Simulation summary

Compound; Space group; System; Method; Electron effective mass m* [m_e]
YGaLuN3; Imm2; P = 9 GPa; DFT-PBE; 0.33
AlGaO3; R3c; -; PW91; 0.35